Crystal, Symmetry, Case, Functional, Result
ScPt5Sb, "P4/mmm, No. 123", uniaxial [100] strain of +2.4%, HSE, density of states N(E) averaged over approximately EF ± 0.2 eV 0.095 states/eV per atom; strain-induced change in total energy 5.050 meV per atom; uniaxial tensile stress (negative in compression) 4.104 GPa
Ba3Y4O9, R3, +1% biaxial strain in the (10-10) plane, PET-OMAD-S (machine-learned potential), cell volume per atom 16.9 Å³ per atom